With r2SCAN, we obtain for PdAu2Sn3 (R-3c) an enthalpy of formation of -0.26 eV/atom.
Calculations on Sr2Cu3S5 (Immm) with MACE-MPA-0 (machine-learned potential) yield an enthalpy of formation of -0.88 eV/atom.
Calculations on Mo3Cr (P4/mmm) with LDA (remark: doubtful: it includes the strain energy of another functional's geometry) yield an enthalpy of formation of 0.08 eV/atom.
With HSE06, we obtain for Li2AcBS4 (I-42m) an enthalpy of formation of -1.49 eV/atom.
Calculations on CuNi2AlTe4 (I-4) with BEEF-vdW yield an enthalpy of formation of -0.16 eV/atom.
Calculations on Nb2WS6 (C2/m) with r2SCAN+D3(BJ) yield an enthalpy of formation of -1.09 eV/atom.
Calculations on Sr4As2Te (Fd-3m) with r2SCAN yield an enthalpy of formation of -1.48 eV/atom.
Calculations on In3Ga2AlAs6 (C2) with PBEsol yield an enthalpy of formation of -0.26 eV/atom.